Simulation summary

## triclinic La₂W₂O₉, Cl_O, lattice site 2i, frac. coords [0.23, 0.82, 0.09]
DFT-HSE06 results
remark: further charges may be stable
(+1/0) thermodynamic transition level above the valence band edge: 3.77 eV
(+1/0) thermodynamic transition level below the conduction band edge: 0.72 eV